Within PBEsol at r2SCAN's lattice, C on O's site next to Mg on Hf's site in monoclinic HfO2 [P21/c] (charge +2, at a 3-fold site of O, C1 symmetry, local vibrational mode: the 3rd highest of 3) (remark: its lab check passed, but had no case like this; may lie within the host's longitudinal optical band) is found to have an ω_harm of 808 cm^-1. gaseous B(CO)⁺ (singlet, cation of: carbonylboron) was studied in ωB97X-D3(BJ), where its harmonic frequency ω_1 (of 4 modes, lowest first) equals 196 cm^-1, its harmonic frequency ω_2 (of 4 modes, lowest first) equals 200 cm^-1, its harmonic frequency ω_3 (of 4 modes, lowest first) equals 345 cm^-1 and its harmonic frequency ω_4 (of 4 modes, lowest first) equals 2365 cm^-1. The band of the symmetric N-H stretch of hydrogen-bonded NH2 bonded to Si (one mode per cell) at the reacting site after the step N-H* + MoF6 → N-MoF5* + HF on β-Si₃N₄(0001) surface terminated with 6.0 NH₂ and 6.0 NH per nm² (1.5 nm² cell) was studied in PBEsol (remark: such values missed their lab check in r2SCAN+rVV10; the product may have lower forms), where its harmonic vibrational wavenumber ν̃ equals 3346 cm^-1. Within RPBE at r2SCAN's lattice, the P-H pair (P_Si–Hᵢ) in 4H-silicon carbide (4H polytype, charge 0, Cs symmetry, local vibrational mode: the 2nd highest of 5) is found to have an ω_harm of 1466 cm^-1.